We ran HSE06+D3 on C20H28O4 (P-1) and found that its V/N is 8.3 Å^3/atom. We ran r2SCAN+D3(BJ)-ATM on ZnGaAsS (R3m) (ε_biax = +1.6% in the (0001) plane) and found that its V/N is 21.5 Å^3/atom. We ran PET-OMat-S (machine-learned potential) on Cu8Ga intermetallic (I4/mmm) and found that its V/N is 12.1 Å^3/atom. When the calcium zinc tungsten oxide Ca2ZnWO6 (R3) is calculated with DFT (PBEsol), the V/N is 11.9 Å^3/atom. We ran r2SCAN meta-GGA on YCuO3 (R-3c) (-0.8% biaxial strain in the (0001) plane) and found that its V/N is 10.5 Å^3/atom. When Hg3SnSeTe3 (R3m) is calculated with MACE-MPA-0 (machine-learned potential), the V/N is 28.9 Å^3/atom. When the sodium gallium iodide Na2GaI3 (C2/m) (Immm atomic arrangement) is calculated with DFT (PBEsol), the V/N is 33.1 Å^3/atom. When the niobium tin telluride NbSn2Te6 (C2/m) is calculated with rVV10, the V/N is 32.7 Å^3/atom. When the copper gallium telluride CuGa2Te4 (Fmm2) is calculated with r2SCAN+rVV10, the V/N is 28.7 Å^3/atom. When Mo4AuGeC2 (P-6m2) is calculated with MACE-MPA-0 (machine-learned potential), the V/N is 13.3 Å^3/atom. When SrAg2GeO4 (I222) is calculated with SevenNet-0 (machine-learned potential), the V/N is 15.2 Å^3/atom. We ran PET-MAD-S 1.6+D3(BJ) (machine-learned potential) on ordered Cd0.5Zn0.5Te (Pm) and found that its V/N is 31.1 Å^3/atom.